Calculated properties

r2SCAN+D3(BJ) predicts that rhombohedral BaB₂GeO₆ (space group R3̄) has an electron effective mass m* of 1.16 m0.
PBEsol+D3 predicts that hexagonal BaMg₇O₈ (space group P6̄m2) has an electron effective mass m* of 0.28 m0.
LAK gives trigonal Sc₃LuO₆ (space group P3m1) an electron effective mass m* of 1.09 m0.
LDA predicts that monoclinic In₂S₂BrI (space group Cm) has an electron effective mass m* of 0.19 m0.
r2SCAN+rVV10 predicts that Ag2GeTe2O (space group Cmc21) (remark: doubtful: the gap is so narrow that the bands may be inverted) has an electron effective mass m* of 0.41 m0.
r²SCAN predicts that Zn2Si2P2SbAs (space group P1) has an electron effective mass m* of 0.26 m0.
vdW-DF2 gives trigonal Rb₂LiIrI₆ (space group P3̄m1) an electron effective mass m* of 0.76 m0.
LDA gives monoclinic P₂Te₂O₇ (space group C2/m) an electron effective mass m* of 1.05 m0.
LMBJ gives tetragonal Al₄SnSb₂Te (space group I4̄2m) (remark: doubtful) an electron effective mass m* of 0.20 m0.
r²SCAN predicts that RbLuRuH6 (space group F-43m) has an electron effective mass m* of 0.81 m0.
HISS+SOC gives Ag2HgSiS4 (space group I-42m) an electron effective mass m* of 0.23 m0.
SG4 gives rhombohedral CdSiCl₆ (space group R3̄) an electron effective mass m* of 0.47 m0.